formula; system; functional; remark; result
amorphous Ga₂O₃; "Ga atom (bonded to 4 O; 3.99 Å from the defect) at interstitial H (charge +1; as a hydroxyl; nearest metals Ga at 2.3 Å, Ga at 2.3 Å, Ga at 2.8 Å, Ga at 2.8 Å and Ga at 3.2 Å)"; HSE06 on r²SCAN geometries; "such values missed their lab check; a learned potential made the glass"; C_Q (e²qQ/h) of ⁷¹Ga 15.9 MHz
amorphous InGaZnO₄ generated with a cooling rate of 270 K/ps; Ga atom (bonded to 4 O at 1.81 to 1.89 Å), undefected host, quenched structure no. 3; r²SCAN with semicore states; "such values missed their lab check; a learned potential made the glass"; C_Q (e²qQ/h) of ⁷¹Ga 16.5 MHz
amorphous Ga-Zn-O with Ga:Zn = 5:1; "Ga atom (bonded to 5 O; 3.20 Å from the defect) at interstitial H (charge -1; as H on metal; nearest metals Zn at 1.7 Å, Ga at 1.7 Å, Zn at 3.1 Å, Ga at 3.2 Å and Zn at 3.2 Å)"; LAK on r²SCAN geometries; "such values missed their lab check; a learned potential made the glass; usually not the lowest form at this charge; includes a lasting rearrangement of the glass"; C_Q (e²qQ/h) of ⁷¹Ga 13.8 MHz
amorphous InGaZnO_x (In/Ga/Zn molar ratio 1/3/2); Ga atom (bonded to 4 O at 1.79 to 1.88 Å), undefected host, quenched structure no. 3; LAK on r²SCAN geometries; "such values missed their lab check; a learned potential made the glass; the sign means little, as η is near 1"; C_Q (e²qQ/h) of ⁷¹Ga -16.0 MHz
amorphous InGaZnO_x (In/Ga/Zn molar ratio 4/2/3); "Ga atom (bonded to 4 O; 3.38 Å from the defect) at interstitial H (charge -1; as a hydroxyl; nearest metals In at 2.6 Å, In at 2.7 Å, In at 3.0 Å, Zn at 3.0 Å and In at 3.2 Å)"; LAK on r²SCAN geometries; "such values missed their lab check; a learned potential made the glass; metals trap two of the electrons, and in HSE06 such forms are almost never as stable as charge +1"; C_Q (e²qQ/h) of ⁷¹Ga 6.6 MHz
amorphous In-Ga-O with In:Ga = 1:2; "Ga atom (bonded to 4 O; 3.18 Å from the defect) at interstitial H (charge -1; as a hydroxyl; nearest metals In at 2.6 Å, In at 2.7 Å, Ga at 2.9 Å, Ga at 3.0 Å and Ga at 3.2 Å)"; HSE06 on r²SCAN geometries; "such values missed their lab check; a learned potential made the glass; metals trap two of the electrons, and in HSE06 such forms are almost never as stable as charge +1; includes a lasting rearrangement of the glass"; C_Q (e²qQ/h) of ⁷¹Ga 15.4 MHz
amorphous InGaZnO_x (In/Ga/Zn molar ratio 1/2/1); "Ga atom (bonded to 4 O; to 5 O without the defect; 2.62 Å from the defect) at an O vacancy holding one H (charge -1; as H on metal; the missing O was bonded to 3 Ga; nearest metals In at 1.6 Å, Zn at 1.7 Å, In at 2.6 Å, Ga at 2.7 Å and Zn at 3.9 Å)"; HSE06 on r²SCAN geometries; "such values missed their lab check; a learned potential made the glass; metals trap two of the electrons, and in HSE06 such forms are almost never as stable as charge +1"; C_Q (e²qQ/h) of ⁷¹Ga -14.2 MHz
amorphous In-Ga-O with In:Ga = 1:1; Ga atom (bonded to 4 O at 1.82 to 1.84 Å), undefected host, quenched structure no. 4; HSE06 on r²SCAN geometries; "such values missed their lab check; a learned potential made the glass; the sign means little, as η is near 1"; C_Q (e²qQ/h) of ⁷¹Ga -5.4 MHz
amorphous In-Ga-Zn oxide (In:Ga:Zn = 10:1:1); "Ga atom (bonded to 5 O; 3.07 Å from the defect) at interstitial H (charge -1; as H on metal; nearest metals In at 1.8 Å, In at 1.9 Å, Ga at 3.1 Å, Ga at 3.3 Å and In at 3.3 Å)"; DFT-r2SCAN; "such values missed their lab check; a learned potential made the glass; usually not the lowest form at this charge; includes a lasting rearrangement of the glass"; "C_Q (e²qQ/h) of ⁷¹Ga -9.1 MHz; EFG asymmetry parameter η 0.51"
amorphous InGaZnO_x (In/Ga/Zn molar ratio 2/1/1); Ga atom (bonded to 5 O at 1.85 to 2.28 Å), undefected host, quenched structure no. 4; LAK on r²SCAN geometries; "such values missed their lab check; a learned potential made the glass"; C_Q (e²qQ/h) of ⁷¹Ga 24.1 MHz
amorphous In-Ga-Zn oxide (In:Ga:Zn = 5:1:6); "Ga atom (with a share of the trapped electrons; neighbours O at 1.86, 1.89 and 1.90 Å; nearest metal In at 2.59 Å; 1.49 Å from the defect) at an O vacancy (charge 0; the missing O was bonded to 2 In and 1 Ga; nearest metals Ga at 1.5 Å, In at 1.8 Å, Zn at 3.2 Å, In at 3.3 Å and Zn at 3.4 Å)"; DFT-r2SCAN; "such values missed their lab check; a learned potential made the glass; includes a lasting rearrangement of the glass; the sign means little, as η is near 1"; "C_Q (e²qQ/h) of ⁷¹Ga 11.6 MHz; EFG asymmetry parameter η 0.85"